First-principles data

Within PET-MAD-S 1.6 (machine-learned potential), trigonal Mg₃Zn₃S₂Se₄ (space group P3m1, trigonal) is found to have an isotropic shear modulus μ (Hill approximation) of 22.99 GPa, a Hill-averaged Young's modulus of 60.81 GPa, an elastic stiffness c11 of 91.13 GPa, an elastic stiffness c12 of 43.12 GPa, an elastic stiffness c13 of 35.98 GPa and an elastic stiffness c33 of 100.5 GPa.